DFT results

Formula	System	Theory	Remark	Eb (positive if bound) vs. interstitial H 5.2 Å into amorphous Al2O3, EF at the conduction band minimum of amorphous InGaZnO4 [eV]
V_Al with added H near the a-Al2O3/a-InGaZnO4 interface	1.8 Å into the amorphous Al2O3 from interface 1	DFT-HSE06	one site in one model; includes a wider rearrangement of the stack; not checked against measurements	1.23